isolated Ru adatom on the clean (001) surface of tetragonal β-Mo2N-type W2N, no chemical reaction with the support by r²SCAN+rVV10 (remark: this method missed its lab check; rests on an intact structure that is metastable against reacting with the surface; the slab's magnetism may be an artefact; the surface is metastable, as it has a lower form) → energy released on adsorbing a free atom from vacuum (positive if exothermic) 5.63 eV
single In adatom on clean AlN(10-10), no chemical reaction with the support by rev-vdW-DF2 (remark: the same calculation in r2SCAN+rVV10 missed its lab check) → energy released on adsorbing a free atom from vacuum (positive if exothermic) 1.99 eV
a single Mo adatom on β-Si3N4(0001) with 6.0 Si-H and 6.0 NH per nm², including any reaction with the surface by GGA-PBEsol (remark: the same calculation in r2SCAN+rVV10 missed its lab check; it reacts with the surface, and a lower structure may well be missing) → energy released on adsorbing a free atom from vacuum (positive if exothermic) 1.36 eV
single Ir adatom on hydroxylated α-Al2O3(0001), with 15.3 bridging OH per nm², no chemical reaction with the support by r²SCAN+rVV10 (remark: this method missed its lab check) → energy released on adsorbing a free atom from vacuum (positive if exothermic) 1.40 eV
single Cu adatom on clean MgO(100), no chemical reaction with the support by r²SCAN+rVV10 (remark: this method missed its lab check) → energy released on adsorbing a free atom from vacuum (positive if exothermic) 1.36 eV
single Cu adatom on Si(100)-(2×1), with one NH2 and one H on each dimer, and every NH2 on the same side of the row, no chemical reaction with the support by rev-vdW-DF2 (remark: the same calculation in r2SCAN+rVV10 missed its lab check; an atom lies within the surface) → energy released on adsorbing a free atom from vacuum (positive if exothermic) 1.82 eV
isolated Ir adatom on clean m-HfO2(-111), no chemical reaction with the support by r²SCAN+rVV10 (remark: this method missed its lab check; rests on an intact structure that is metastable against reacting with the surface) → energy released on adsorbing a free atom from vacuum (positive if exothermic) 3.00 eV
single Rh adatom on monolayer MoSe2, no chemical reaction with the support by r²SCAN+rVV10 (remark: this method missed its lab check) → energy released on adsorbing a free atom from vacuum (positive if exothermic) 2.69 eV
a single Ir adatom on monolayer WSe2, unreacted with the surface by GGA-PBEsol (remark: the same calculation in r2SCAN+rVV10 missed its lab check) → energy released on adsorbing a free atom from vacuum (positive if exothermic) 3.45 eV
single Rh adatom on monolayer MoS2, no chemical reaction with the support by GGA-PBEsol (remark: the same calculation in r2SCAN+rVV10 missed its lab check) → energy released on adsorbing a free atom from vacuum (positive if exothermic) 3.85 eV
single Ir adatom on α-cristobalite SiO2(101) with 2.4 OSiMe3 and 2.4 OH per nm², no chemical reaction with the support by r²SCAN+rVV10 (remark: this method missed its lab check; may include a change of the surface itself; an atom lies within the surface; rests on an intact structure that is metastable against reacting with the surface) → energy released on adsorbing a free atom from vacuum (positive if exothermic) 1.85 eV
one Sn atom adsorbed on the Ta-terminated side of a clean θ-TaN(0001) slab, no chemical reaction with the support by r²SCAN+rVV10 (remark: this method missed its lab check; the program warned about an electronic state; the slab's magnetism may be an artefact) → energy released on adsorbing a free atom from vacuum (positive if exothermic) 4.74 eV
single Ir adatom on Si0.5Ge0.5(100)-(2×1), with one H on each dimer atom, reacted surface configurations included by rev-vdW-DF2 (remark: the same calculation in r2SCAN+rVV10 missed its lab check; it reacts with the surface, and a lower structure may well be missing) → energy released on adsorbing a free atom from vacuum (positive if exothermic) 5.80 eV
lone Cu atom adsorbed on H-covered Ge(100)-2×1 (two H per dimer, one on each Ge atom), no chemical reaction with the support by HSE06+D3(BJ)//r²SCAN+rVV10 (remark: the same calculation in r2SCAN+rVV10 missed its lab check; an atom lies within the surface) → energy released on adsorbing a free atom from vacuum (positive if exothermic) 1.47 eV
adsorbed Sb monomer on TiN(111) with a full NH overlayer that continues the N sublattice, no chemical reaction with the support by RPBE (remark: the same calculation in r2SCAN+rVV10 missed its lab check; an idealized termination) → energy released on adsorbing a free atom from vacuum (positive if exothermic) 0.14 eV
single Ru adatom on monolayer WS2, no chemical reaction with the support by r²SCAN+rVV10 (remark: this method missed its lab check) → energy released on adsorbing a free atom from vacuum (positive if exothermic) 2.52 eV
single Ir adatom on clean GaN(10-10), no chemical reaction with the support by r²SCAN+rVV10 (remark: this method missed its lab check) → energy released on adsorbing a free atom from vacuum (positive if exothermic) 3.78 eV
a single Co adatom on Ru(0001), with a quarter layer of O in hcp hollows (2×2), unreacted with the surface by r²SCAN+rVV10 (remark: this method missed its lab check; the slab's magnetism may be an artefact) → energy released on adsorbing a free atom from vacuum (positive if exothermic) 3.43 eV
single Ru adatom on clean RuAl(110), no chemical reaction with the support by r²SCAN+rVV10 (remark: this method missed its lab check; the program warned about an electronic state; the slab's magnetism may be an artefact) → energy released on adsorbing a free atom from vacuum (positive if exothermic) 5.09 eV
single Ni adatom on clean GaAs(110), reacted surface configurations included by GGA-PBEsol (remark: the same calculation in r2SCAN+rVV10 missed its lab check; an atom lies within the surface; it reacts with the surface, and a lower structure may well be missing) → energy released on adsorbing a free atom from vacuum (positive if exothermic) 4.61 eV
W self-adatom on W(110), no chemical reaction with the support by GGA-PBEsol (remark: the same calculation in r2SCAN+rVV10 missed its lab check) → energy released on adsorbing a free atom from vacuum (positive if exothermic) 7.63 eV
single Au adatom on monolayer h-BN, no chemical reaction with the support by r²SCAN+rVV10 (remark: this method missed its lab check) → energy released on adsorbing a free atom from vacuum (positive if exothermic) 0.54 eV
a single Co adatom on Ti(0001), unreacted with the surface by RPBE (remark: the same calculation in r2SCAN+rVV10 missed its lab check; the slab's magnetism may be an artefact) → energy released on adsorbing a free atom from vacuum (positive if exothermic) 4.33 eV
isolated Rh adatom on a 1T-HfS2 monolayer, reacted surface configurations included by GGA-PBEsol (remark: the same calculation in r2SCAN+rVV10 missed its lab check; it reacts with the surface, and a lower structure may well be missing) → energy released on adsorbing a free atom from vacuum (positive if exothermic) 5.45 eV